First-principles data

Rb3NpCl7 (Cm); r²SCAN+rVV10; site moments (Np): 2.87 μB
Sr8RhCu2 (C2/m); r²SCAN+rVV10; site moments (Rh): 0.04 μB
Ag3IrBr2Cl6 (C2/m); r²SCAN+rVV10; site moments (Ir): 0.09 μB; site moments (Br): 0.05 μB
Np6PuO12 (R-3); r2SCAN; site moments (Pu): 4.10 μB
CaLa7Mn8O24 (Pm-3m); r²SCAN+U; site moments (Mn): 3.34 μB
La2CrC2 (P42/mnm); r2SCAN; site moments (Cr): 1.10 μB
Rb2NpCl8 (C2/m); r²SCAN+U; site moments (Np): 2.87 μB
MnAlTeO6 (C2/c); r²SCAN+U; site moments (Mn): 3.46 μB
Ti4VGa3 (I4/mcm); r2SCAN; site moments (Ti): 0.52 μB
Ti2FeCo (Fm-3m); r2SCAN; site moments (Ti): -0.55 μB; site moments (Fe): 1.46 μB; site moments (Co): 1.32 μB
Ba3CuTi2O8 (C2/m); r²SCAN+U; site moments (Cu): 0.73 μB
Li3Tl3CrBr8 (C2/m); r²SCAN+U+rVV10; site moments (Cr): 3.60 μB
Co3Al (Cmcm); r2SCAN; site moments (Al): -0.05 μB
Mn6Ge2P (P-62m); r2SCAN; site moments (Ge): -0.18 μB; site moments (P): -0.15 μB
Fe3Co2Pt4 (C2/m); r2SCAN; site moments (Co): 2.06 μB
ScV2Ru3 (P4/mmm); r2SCAN; site moments (V): 0.40 μB
Fe2Pt (C2/m); r2SCAN; site moments (Pt): 0.40 μB
CoSc2IrO8 (Cmmm); r²SCAN+U; site moments (Co): 2.78 μB; site moments (Ir): -0.66 μB
FePd3Au (C2/c); r2SCAN; site moments (Fe): 3.53 μB; site moments (Au): 0.05 μB
EuB8O11(OH)4 (P21); r2SCAN; site moments (Eu): 6.81 μB
CaYNi10 (Pmmm); r2SCAN; site moments (Ca): -0.05 μB; site moments (Y): -0.08 μB
V5CrMn4 (P4/mmm); r2SCAN; site moments (Cr): 1.78 μB
Mn2VGe (Fm-3m); r2SCAN; site moments (Mn): 3.48 μB; site moments (V): -1.89 μB
LiBaPaTe3 (P21/m); r²SCAN+rVV10; site moments (Pa): 1.41 μB
Na3Tl3CoO8 (R-3m); r2SCAN; site moments (Co): 0.91 μB
Tl2La2PaS6 (C2/m); r²SCAN+rVV10; site moments (Pa): 0.88 μB
FePt2Zn (P4/mmm); r2SCAN; site moments (Fe): 3.35 μB; site moments (Pt): 0.25 μB
SrCr(PO4)2 (P-1); r²SCAN+U; site moments (Cr): 1.75 μB
CoTi3Te6 (R-3); r2SCAN; site moments (Te): -0.04 μB
Fe6IrGe (R-3m); r2SCAN; site moments (Ir): 0.97 μB; site moments (Ge): -0.07 μB
SrCrPu2N4 (Cmcm); r2SCAN; site moments (Sr): 0.05 μB; site moments (Cr): 1.96 μB; site moments (Pu): 4.08 μB
(NH4)2Co[B6O7(OH)6]2·4H2O (P-1); r²SCAN+U+rVV10; site moments (Co): 2.64 μB